compound & space group & method & calculated band gap [eV] \\
\hline
trigonal La$_3$ScO$_6$ & P3m1, no. 156 & DFT-PBE & 3.36 \\
orthorhombic TiGeO$_4$ & Pmmm, no. 47 & DFT-HSE06 & 2.97 \\